At the r2SCAN+rVV10 level, initially bare 4H-SiC(112̄0) after adsorption of 0.9 S per nm² (in-plane supercell area: 1.07 nm2) shows a mean net atomic charge (Bader) before modification, surface Si that gains 1 added S neighbours of 2.76 e, an average Bader charge on surface Si atoms with 1 added S, after surface modification of 2.76 e, a pre-modification average Si–C back-bond distance (bonds that remain unbroken) at surface Si sites that bind 1 added S of 1.796 Å and a mean d(Si–C) of intact back bonds, post-modification, surface Si with 1 added S of 1.854 Å.